* Ru2Sn3 [P-4c2], (001) surface, ending in Ru over 2 Sn: r2SCAN work function 4.09 eV
* ZrNi4Ag [F-43m], (111) surface, ending in 3 Ni over Zr: r2SCAN work function 4.92 eV
* Al₁₆Ru₇Sc₆ [Fm3̄m, #225], (100)-oriented surface, terminated by 4 Al over 4 Al and Sc: r2SCAN work function 3.75 eV
* Cr3Al4 [I4/mmm], (101) surface, ending in Al over Cr and Al: r2SCAN work function 4.22 eV
* Co₁₂P₇Sc₂ [P6̄, #174], (101̄0)-oriented surface, terminated by Co over P and Sc: r2SCAN work function 4.20 eV
* ordered TiVGe₀.₅Si₀.₅ [P4mm, #99], (101)-oriented surface, terminated by Ti over Ti and V: r2SCAN work function 3.70 eV
* TiMnPd6 [P4/mmm], (001) surface, ending in MnPd over 2 Pd: r2SCAN work function 4.65 eV
* CaO₃V [C2/m, #12], (110)-oriented surface, terminated by half a plane of O over V: r2SCAN work function 5.80 eV